DFT results

- tetragonal Mn2AlGe (space group I4mm): r2SCAN+rVV10 (remark: doubtful: the cells may be in different spin or electronic states, so their differences needn't come from the stated change) formation enthalpy 0.00 eV per atom
- monoclinic TiTeS (space group Cm): SCAN+rVV10 formation enthalpy -1.05 eV per atom
- Y2Co3RuP4 (space group C222): GGA-PBEsol formation enthalpy -1.11 eV per atom
- monoclinic LuScN2 (space group C2/m): HSE06 hybrid DFT formation enthalpy -1.96 eV per atom
- orthorhombic RhPtZnGa (space group Pmmm): GGA-PBEsol formation enthalpy -0.61 eV per atom
- rhombohedral ZrMo4 (space group R-3m): HSE06 hybrid DFT formation enthalpy 0.00 eV per atom
- hexagonal MoNb5N6 (space group P-6m2): MACE-MPA-0 (machine-learned potential) formation enthalpy -0.93 eV per atom
- rhombohedral Rb4HgP2 (space group R-3m): r2SCAN+SOC formation enthalpy -0.49 eV per atom